Simulation summary

DFT (PBE) gives In2GaAlAs4 in Pm (+1.5% biaxial strain in the (100) plane) an energy relative to the unstrained structure of 4.176 meV per atom and a mean in-plane stress (negative in compression) of 1.748 GPa.
SevenNet-0 (machine-learned potential) predicts that Zn4Sn2SiGeN8 in P1 (-3% biaxial strain in the (001) plane, other dimensions held) has an energy relative to the unstrained structure of 26.96 meV per atom and a mean in-plane stress (negative in compression) of -12.24 GPa.